formula; space group; system; theory; remark; result
SnAl₄Sb; P4/mmm, no. 123; -; revTPSS; -; mean density of states in a window of roughly ±0.2 eV centred on EF 0.460 states/eV per atom
Fe₃Mn₂; C2/m, no. 12; -; DFT (r2SCAN); -; mean atomic volume 11.2 Å3/atom
TlSbTeO₆; P312, no. 149; (0001) in-plane biaxial strain of -2%; DFT (r2SCAN); -; εs 10.3
WO₂; Fm-3m, no. 225; under an applied pressure of 15 GPa; DFT-PBEsol; without LO-TO splitting; ω_max(Γ) 595 cm^-1
In4As2NP; Cm; at 2 GPa; PET-MAD-S 1.6 (machine-learned potential); without LO-TO splitting; ω_max(Γ) 467 cm^-1
SrCr2C2; I4/mmm; -; PBEsol+DMFT; -; "maximum PM-phase persistent d-shell moment 0.554 μ_B; largest instantaneous d-shell magnetic moment 1.958 μ_B; effective mass enhancement 1.486"
NiIrW₂; Pmmm, no. 47; -; DFT (r2SCAN); -; "mean density of states in a window of roughly ±0.4 eV centred on EF 0.637 states/eV per atom; max. Γ phonon freq. (computed cell) 242.0 cm^-1"
Au₂CuSb₂Sn; R3m, no. 160; -; hybrid DFT (HSE06); -; mean atomic volume 23.2 Å3/atom